DFT results

Calculations on BiInO₂S in I4mm, no. 107 with vdW-DF-cx yield a formation energy from the elements of -1.05 eV atom⁻¹.